K3Au3Sb2 in R-3m, rhombohedral, H at an interstitial site | HSE06 (remark: further charges may be stable) | trap level Et − Ev (−/+) 1.11 eV | trap depth Ec − Et (−/+) 0.28 eV
(010)-oriented NiPt3B2 surface in C2/m, monoclinic, terminated by NiPt3B2 over NiPt3B2 | r²SCAN | surface energy γ 1.81 J m-2
(10-10)-oriented Ba7Al13 surface in P-3m1, trigonal, terminated by half a layer of Al over Ba2Al3, 2 Al and Ba3Al | r²SCAN | WF 3.33 eV
(10-1)-oriented V2CuAl surface in P21/m, monoclinic, terminated by Al over Cu and, on the other side, terminated by V over V | r²SCAN | γ_avg 2.32 J m-2 | mean surface stress (fxx + fyy)/2 (tension positive) 2.2 N/m
beta-AgVO3 in Cm, monoclinic, W substituting for vanadium, 2a (0.42, 0, 0.64) | r2SCAN with HSE06 band edges (remark: further charges may be stable) | no. of unpaired electrons for defect charge +1 0.00 | no. of unpaired electrons for defect charge 0 1
Y2OS2 in P21/c, monoclinic, Mg substituting for Y, Wyckoff position 4e at (0.08, 0.14, 0.32) | r2SCAN with HSE06 band edges (remark: further charges may be stable) | trap level Et − Ev (−/0) 0.45 eV | trap depth Ec − Et (−/0) 3.14 eV
SrSi7P10 in P1, triclinic, La substituting for Sr, in the growth environment that most promotes this defect | r2SCAN with HSE06 band edges | formation energy (charge +1, Fermi level at VBM) -0.45 eV | formation energy (charge 0, Fermi level at VBM) 0.88 eV
(100)-oriented PbBeF4 surface in Pnma, orthorhombic, terminated by Pb over F | r2SCAN+rVV10 | vertical relaxation of surface lead (negative towards the centre of the slab) -0.05 Å
BN in F-43m, cubic, Mg–H complex (Mg_B–H_i) | r²SCAN | metastable trap level Et − Ev (−/0) 4.78 eV | metastable trap level Et − Ev (2−/−) 3.41 eV
(10-11)-oriented Y2AuAl6Si4 surface in R-3m, rhombohedral, terminated by Y over Al | r²SCAN | WF 3.70 eV
YbCuSi in P63/mmc, (0001) surface, ending in half a plane of Yb over CuSi | r²SCAN | surface energy γ 1.47 J m-2
(201)-oriented Hf2NbSi2 surface in P4/mbm, tetragonal, terminated by Si over Hf | r²SCAN | WF 4.29 eV
ZnPt3O6 in Cmmm, O vacancy, site 8p at 0.21 0.37 0 | r2SCAN with HSE06 band edges (remark: further charges may be stable) | trap level Et − Ev (−/0) 0.50 eV | trap depth Ec − Et (−/0) 0.72 eV
MgPd5P in P4/mmm, tetragonal, neutral Mg vacancy, Mg-rich | r²SCAN | E_form 3.64 eV
(11-20)-oriented h-MnInO3 surface in P63cm, hexagonal, terminated by Mn3O5 over O | r2SCAN+U | filled surface-state level above Ev 0.22 eV | average surface stress (fxx + fyy)/2 (positive in tension) 1.1 N/m
Ta2O3(TeO3)2 in P21/c, monoclinic, Te antisite on the Ta site, Wyckoff position 4e at (0.37, 0.0, 0.6) | r2SCAN with HSE06 band edges | trap level Et − Ev (−/+) 2.77 eV | trap depth Ec − Et (−/+) 1.91 eV